## Bi2SSeI2, sheet
PBEsol results
calculated widest gap near the Fermi level: 1.600 eV
calculated gap between filled and empty levels: 1.600 eV

## MgCdHgS₃ [P3m1, #156]
r²SCAN results
calculated widest gap near the Fermi level: 1.094 eV
calculated gap between filled and empty levels: 1.094 eV